First-principles data

Compound & Space group & Method & C44 [GPa] \\
\hline
Pd1 S8 Ta4 & P6_3/mmc & r2SCAN & 23.5 \\